Simulation summary

PBE gives the (001) surface of Al [Fm-3m] (12.1 Å film) an avg. NN distance rNN of 2.849 Å, a slab thickness between the outermost nuclei of 10.14 Å and a separation of the closest pair of atoms of 2.833 Å.

r2SCAN gives a neutral Ge vacancy (site 2 of 2) in 4H-Ge [P63/mmc] (32-atom cell, from the pure elements) (remark: doubtful: it includes the strain energy of another functional's geometry) an E_form of 2.78 eV.

r2SCAN gives Cl replacing O (ClO) (site 4 of 4) in Mg7O8Zn [P2/m, no. 10] (6.25% Cl) a cell parameter a of 5.242 Å, a unit-cell edge length b of 3.038 Å, a c-axis lattice parameter of 10.16 Å, an average distance from the dopant site to its 6 nearest neighbors of 2.364 Å and a relative change in volume per atom of 7.024 %.

PBE gives the (001) surface of N3Ti2Zr [Immm, no. 71] (9.3 Å film) an avg. NN distance rNN of 2.104 Å, a slab thickness between the outermost nuclei of 7.727 Å and a separation of the closest pair of atoms of 2.033 Å.

PBE gives the (110) surface of Al3N2P [Cmc2_1, no. 36] (5.0 Å film) an avg. NN distance rNN of 1.938 Å, a slab thickness between the outermost nuclei of 4.642 Å and a separation of the closest pair of atoms of 1.823 Å.

LAK gives PbSiGe2 [I-42d] a formation energy of 0.18 eV atom⁻¹.

LDA predicts that the (110) surface of Al2CoNi [P4/mmm, no. 123] (6.0 Å film) (remark: doubtful: it includes the strain energy of another functional's geometry) has a surface energy σ of 2.25 J/m^2.

PBE gives the (11-20) surface of CdHgS2 [P3m1, no. 156] (8.4 Å film) an ionization potential of 5.94 eV.